When an ordered alloy formed by replacing 1 out of every 8 Ga atoms with C in gallium arsenide (GaAs) (space group F-43m) (neutral Ga7CAs8 cell of symmetry F-43m, in tension along [111], other stresses relaxed) is calculated with DFT-r2SCAN (remark: run without spin, though a magnetic state lies lower at the highest stress), the length of the most stretched C–As bond at 0% tensile strain is 2.196 angstrom, the length of the most stretched C–As bond at 1% tensile strain is 2.224 angstrom, the length of the most stretched C–As bond at 2.5% tensile strain is 2.278 angstrom, the length of the most stretched C–As bond at 5% tensile strain is 2.436 angstrom, the length of the most stretched C–As bond at 6.2% tensile strain is 2.591 angstrom and the length of the most stretched C–As bond at 7.5% tensile strain is 2.759 angstrom.